{"formula": "F4 Na1 V1", "sg": "P21/c", "xc": "r2SCAN+U", "elastic constant (C46) [GPa]": -2.2}
{"formula": "H7 Na5 O18 Se4", "sg": "P-1", "xc": "r2SCAN", "elastic constant (C24) [GPa]": 3.2, "elastic constant (C25) [GPa]": 2.7, "elastic constant (C26) [GPa]": -2.4, "elastic constant (C34) [GPa]": 1.3, "elastic constant (C35) [GPa]": 4.2, "elastic constant (C36) [GPa]": 1.5}
{"formula": "Cu1 Mg1 Y1 Zn1", "sg": "F-43m", "xc": "r2SCAN", "elastic constant (C11) [GPa]": 108, "elastic constant (C12) [GPa]": 52.6, "elastic constant (C44) [GPa]": 42.8}
{"formula": "BaCa2CuF8", "sg": "P-1", "xc": "r2SCAN", "elastic constant (C44) [GPa]": 28.7, "elastic constant (C55) [GPa]": 25.0, "elastic constant (C66) [GPa]": 38.2, "elastic constant (C14) [GPa]": 3.6, "elastic constant (C15) [GPa]": 7.2, "elastic constant (C16) [GPa]": 4.1}
{"formula": "HfNiRhPd", "sg": "Pmmm", "xc": "r2SCAN", "elastic constant (C44) [GPa]": 133, "elastic constant (C55) [GPa]": 116, "elastic constant (C66) [GPa]": 125}
{"formula": "B2 Ca1 Se6", "sg": "Cmce", "xc": "r2SCAN+rVV10", "elastic constant (C11) [GPa]": 66.5, "elastic constant (C12) [GPa]": 30.8, "elastic constant (C13) [GPa]": 26.1, "elastic constant (C22) [GPa]": 68.0, "elastic constant (C23) [GPa]": 13.1, "elastic constant (C33) [GPa]": 26.3}
{"formula": "Li2 S3 Sn1", "sg": "C2/c", "xc": "r2SCAN", "elastic constant (C44) [GPa]": 27.6, "elastic constant (C55) [GPa]": 25.4, "elastic constant (C66) [GPa]": 39.2, "elastic constant (C15) [GPa]": -4.4, "elastic constant (C25) [GPa]": 4.2, "elastic constant (C35) [GPa]": -0.3}
{"formula": "Sc4 Se3 Si1", "sg": "P2/c", "xc": "r2SCAN", "elastic constant (C46) [GPa]": 15.9}
{"formula": "Au1 Ba1 Sc1 Se3", "sg": "P21/m", "xc": "r2SCAN+rVV10", "elastic constant (C11) [GPa]": 61.7, "elastic constant (C12) [GPa]": 32.0, "elastic constant (C13) [GPa]": 44.7, "elastic constant (C22) [GPa]": 105, "elastic constant (C23) [GPa]": 39.0, "elastic constant (C33) [GPa]": 85.4}
{"formula": "Ba1 In2 La2 Se7", "sg": "Pbam", "xc": "r2SCAN+rVV10", "elastic constant (C44) [GPa]": 30.4, "elastic constant (C55) [GPa]": 32.7, "elastic constant (C66) [GPa]": 22.7}
{"formula": "Dy2 Mo3 Si4", "sg": "P21/c", "xc": "r2SCAN", "elastic constant (C46) [GPa]": 3.1}
{"formula": "CdCN3H6Br3", "sg": "C2/c", "xc": "r2SCAN+rVV10", "elastic constant (C46) [GPa]": -3.1}
{"formula": "Ca2FePt3Si4", "sg": "P-4m2", "xc": "r2SCAN", "elastic constant (C11) [GPa]": 190, "elastic constant (C12) [GPa]": 73.1, "elastic constant (C13) [GPa]": 107, "elastic constant (C33) [GPa]": 185, "elastic constant (C44) [GPa]": 57.6, "elastic constant (C66) [GPa]": 32.1}
{"formula": "YbCuSb2", "sg": "P4/nmm", "xc": "r2SCAN", "elastic constant (C11) [GPa]": 117, "elastic constant (C12) [GPa]": 43.0, "elastic constant (C13) [GPa]": 39.0, "elastic constant (C33) [GPa]": 77.8, "elastic constant (C44) [GPa]": 18.0, "elastic constant (C66) [GPa]": 45.4}
{"formula": "Ti3NiPt2", "sg": "Cmmm", "xc": "r2SCAN", "elastic constant (C11) [GPa]": 249, "elastic constant (C12) [GPa]": 164, "elastic constant (C13) [GPa]": 155, "elastic constant (C22) [GPa]": 247, "elastic constant (C23) [GPa]": 152, "elastic constant (C33) [GPa]": 309}
{"formula": "C6H14N4", "sg": "C2/c", "xc": "r2SCAN+rVV10", "elastic constant (C44) [GPa]": 4.7, "elastic constant (C55) [GPa]": 4.5, "elastic constant (C66) [GPa]": 5.4, "elastic constant (C15) [GPa]": -2.4, "elastic constant (C25) [GPa]": -1.5, "elastic constant (C35) [GPa]": -1.3}